Simulation summary

r2SCAN meta-GGA run on an extra Ca atom in phosphosilicate glass with one P to eight Si, charge 0, mean over cells' lowest sites (remark: not checked against measurements; the glass is a bond-switching model) finished: solution energy (against bulk Ca) = -2.96 eV, solution energy (against a free Ca atom) = -5.06 eV
HSE06 ΔSCF on r2SCAN+rVV10 geometries run on hydroxylated wurtzite ZnO(0001), with 5.6 bridging OH per nm², N atom (in C6H15InN; bonded to 3 C; accepting an H bond from O) of the adsorbed product of the step O-H* + InMe2(dmp) → O-InMe(dmp)* + CH4 (dmp = 3-dimethylaminopropyl), coverage 0.92 per nm² (remark: its lab check passed, but had no case like this; the slab has an unscreened polarization field; the slab's own field lowers the top's lines by roughly 0.2 eV against the substrate's; the product may have lower forms) finished: core-level N 1s binding energy (from the vacuum level of the adsorbate-free surface, calibrated to one measured line) = 403.18 eV
HSE06 hybrid DFT run on orthorhombic Ta₃N₅, Fᵢ defect (remark: a lower state may be missing; the guest may have taken a host atom's site; an unsure finite-size correction; this method missed its lab check) finished: transition level above valence band (+5/+3) = 0.79 eV, transition level below conduction band (+5/+3) = 1.48 eV
transition-state theory on RPBE run on adsorbed W monomer on Al(111) stretched biaxially by 1.5% (remark: not checked against measurements; the prefactor is assumed, and may be tenfold off) finished: rate per path of exchange with a surface atom (25 °C) = 9.7e+10 s⁻¹, rate per path of exchange with a surface atom (100 °C) = 2.8e+11 s⁻¹